Calculated properties

compound & space group & system & functional & remark & equilibrium activation energy of diffusion by Hf vacancies, from its most stable site (Hf-rich) [eV] & equilibrium activation energy of diffusion by Hf vacancies, from its most stable site (C-rich) [eV] \\
\hline
cubic CHf & Fm$\bar{3}$m, No. 225 & solute Ti atoms, Δμ$_i$ ≤ 0 and vacancy E$_f$ ≥ 0 as the only bounds on the rich limits, no limits from other compounds & r²SCAN & this method missed its lab check; this route is in doubt & 13.38 & 11.93 \\